DFT results

HSE06 hybrid DFT predicts that ordered In0.4Al0.6P (Cmc2_1, No. 36) has a calculated direct band gap of 2.57 eV. HSE06 hybrid DFT gives Mg1 N4 Si1 Zn1 Zr1 (Pc, No. 7) a calculated direct band gap of 4.82 eV. HSE06 hybrid DFT gives rhombohedral perovskite LaCuO3 a calculated direct band gap of 2.35 eV and a calculated band gap in the presence of spin-orbit coupling of 1.73 eV. HSE06 hybrid DFT gives Ga2 In4 O9 (C2/m, No. 12) a calculated direct band gap of 3.01 eV, a calculated band gap in the presence of spin-orbit coupling of 3.02 eV, a density of 6.38 g cm⁻³ and a signed distance to the hull of all other phases (positive above) of 37 meV/atom.